DFT results

HSE06 hybrid DFT predicts that PtSeBr2 (P21/m) has a calculated lowest direct band-gap energy E_dir of 2.119 eV.